At the r2SCAN level, a substitutional antimony impurity at the bismuth site in monoclinic Ag2SnBiTe4 (space group P2/m) (on 1 of 4 sublattice sites) shows an a-axis length of 7.440 Å, a unit-cell edge length b of 4.331 Å, a cell parameter along the c axis of 7.529 Å, an average nearest-neighbor distance at the 6-coordinate dopant site of 3.083 Å and a change in average atomic volume of -0.561 %.
At the r2SCAN level, Sr substituting for La in LaIn2Sn (space group P4/mmm) (1 in 8) shows an a-axis length of 4.720 Å, a cell parameter along the c axis of 4.922 Å, an average nearest-neighbor distance at the 12-coordinate dopant site of 3.390 Å and a change in average atomic volume of 0.366 %.